tetragonal NbV<sub>5</sub>C<sub>4</sub> (niobium vanadium carbide) in P4/m
functional: r²SCAN
formation energy: -0.35 eV per atom

rhombohedral Zr<sub>3</sub>O (zirconium oxide) in R-3c
functional: PBEsol
formation energy: -1.48 eV per atom

Pb4SnSe4Te in Cm
functional: r²SCAN
formation energy: -0.59 eV per atom

monoclinic Ca<sub>3</sub>Cu<sub>4</sub>Si<sub>2</sub> (calcium copper silicide) in C2/m
functional: r²SCAN
formation energy: -0.30 eV per atom

orthorhombic Ag<sub>2</sub>HgSnS<sub>4</sub> (silver mercury tin sulfide) in Pmn2<sub>1</sub>
functional: SevenNet-0 (machine-learned potential)
formation energy: -0.24 eV per atom

monoclinic In<sub>3</sub>Ga<sub>2</sub>As<sub>2</sub>PSb<sub>2</sub> in C2
functional: PET-OMat-S (machine-learned potential)
formation energy: -0.18 eV per atom

monoclinic Mo<sub>3</sub>VSe<sub>7</sub>Te in Cm
functional: r²SCAN+D3(BJ)
formation energy: -0.68 eV per atom

tetragonal BaSr<sub>3</sub>Bi<sub>2</sub>S (barium strontium bismuth sulfide) in I4mm
functional: LDA
formation energy: -1.31 eV per atom

Ta2AlO6 in P42/mnm
functional: PBEsol
formation energy: -2.86 eV per atom

SnHgMg2S3Te in Imm2
functional: r²SCAN
formation energy: -0.79 eV per atom

trigonal RbK5As2 in P3m1, #156
functional: mBEEF
remark: doubtful: it includes the strain energy of another functional's geometry
formation energy: -0.40 eV per atom

InSnSe3 in P-31m
functional: r²SCAN+D3(BJ)
formation energy: -0.48 eV per atom

cubic K<sub>2</sub>SBr<sub>6</sub> in Fm-3m
functional: r²SCAN
formation energy: -1.01 eV per atom

cubic intermetallic LiZrRhSn in F-43m
functional: r²SCAN
formation energy: -0.83 eV per atom

trigonal Ca<sub>2</sub>TeCl<sub>2</sub> in P-3m1
functional: SCAN
remark: doubtful: it includes the strain energy of another functional's geometry
formation energy: -2.36 eV per atom

hexagonal Hf<sub>4</sub>BiAsP<sub>2</sub> in P-6m2
functional: SG4
remark: doubtful: it includes the strain energy of another functional's geometry
formation energy: -1.09 eV per atom

LaPd4Sn2 in P42/mnm
functional: PBEsol
formation energy: -0.69 eV per atom

Ca3Ni2Sn4 in C2/m
functional: MACE-MPA-0 (machine-learned potential)
formation energy: -0.52 eV per atom

tetragonal intermetallic Ti<sub>4</sub>FeZn in P4/mmm
functional: MACE-MPA-0 (machine-learned potential)
formation energy: -0.20 eV per atom

Zr2TiMoSe8 in C2/m
functional: rVV10
formation energy: -0.97 eV per atom

cubic intermetallic Ta<sub>5</sub>W<sub>3</sub> in Im-3m
functional: vdW-DF3-opt2
formation energy: -0.07 eV per atom

Tl2TeCl4IBr in I4
functional: LDA
remark: doubtful: it includes the strain energy of another functional's geometry
formation energy: -0.84 eV per atom

ZrPdSn in Pnma
functional: r²SCAN
remark: doubtful: it includes the strain energy of another functional's geometry
formation energy: -0.70 eV per atom

Ba2CaZn11 in Immm
functional: PBEsol
formation energy: -0.16 eV per atom